{"compound": "a-SiO2/largely crystalline HfO2 with a layer of (Dy,Ra)O_x, Dy:Ra = 50:50", "method": "r2SCAN with HSE06's opening", "remark": "a learned potential made the glass; 4f levels left out", "theoretical band gap E_g of the slab [eV]": 4.669}
{"compound": "amorphous SiO2/largely crystalline HfO2 with an oxide layer of 50% Ce and 50% W", "method": "r2SCAN with HSE06's opening", "remark": "a learned potential made the glass", "theoretical band gap E_g of the slab [eV]": 2.584}
{"compound": "amorphous SiO2/largely crystalline HfO2 with an oxide layer of 75% Ge and 25% Po", "method": "r2SCAN with HSE06's opening", "remark": "a learned potential made the glass", "theoretical band gap E_g of the slab [eV]": 4.006}
{"compound": "amorphous SiO2/largely crystalline HfO2 with an oxide layer of 50% Al and 50% Mg, at 3.6×10¹⁴ cations/cm²", "method": "r2SCAN with HSE06's opening", "remark": "a learned potential made the glass; this method failed its lab check", "theoretical band gap E_g of the slab [eV]": 4.976}
{"compound": "a-SiO2/largely crystalline HfO2 with a layer of (Li,Mg)O_x, Li:Mg = 50:50", "method": "r2SCAN with HSE06's opening", "remark": "a learned potential made the glass", "theoretical band gap E_g of the slab [eV]": 4.847}
{"compound": "amorphous SiO2/largely crystalline HfO2 stack with an Bi–Sc oxide layer (50% Bi, 50% Sc) at a total cation areal density of 3.6×10¹⁴ cm⁻²", "method": "r2SCAN with HSE06's opening", "remark": "a learned potential made the glass; this method failed its lab check", "theoretical band gap E_g of the slab [eV]": 4.751}
{"compound": "a-SiO2/largely crystalline HfO2 with a layer of (Be,Mg)O_x, Be:Mg = 75:25", "method": "r2SCAN with HSE06's opening", "remark": "a learned potential made the glass", "theoretical band gap E_g of the slab [eV]": 4.920}
{"compound": "amorphous SiO2/largely crystalline HfO2 with an oxide layer of 50% Ag and 50% Dy", "method": "r2SCAN with HSE06's opening", "remark": "a learned potential made the glass; 4f levels left out", "theoretical band gap E_g of the slab [eV]": 3.752}
{"compound": "a-SiO2/largely crystalline HfO2 with a layer of (Ge,Y)O_x, Ge:Y = 75:25", "method": "r2SCAN with HSE06's opening", "remark": "a learned potential made the glass", "theoretical band gap E_g of the slab [eV]": 4.849}
{"compound": "amorphous SiO2/largely crystalline HfO2 with an oxide layer of 75% W and 25% Nb", "method": "r2SCAN with HSE06's opening", "remark": "a learned potential made the glass", "theoretical band gap E_g of the slab [eV]": 3.826}